Computed values

O_i near the a-HfO2/a-SiO2 interface, 3.4 Å into the amorphous HfO2 from interface 2, bonded to 2 O at charge +2, bonded to 4 Hf at charge -2 | HISS (remark: one site in one model; not converged with the cell's size; its depth differs with its charge; the same calculation in HSE06 missed its lab check) | +2/0 trap level above the valence band edge of amorphous HfO2: 1.13 eV
V_O near the a-HfO2/a-Al2O3 interface, 4.1 Å into the amorphous Al2O3 from interface 1, at a site bonded to 3 Al | DFT-r2SCAN (remark: one site in one model; a nearby site is lower; a lower state of another sort isn't counted; a lower structure may be missing; the same calculation in HSE06 missed its lab check) | +2/0 trap level above the valence band edge of amorphous HfO2: 3.18 eV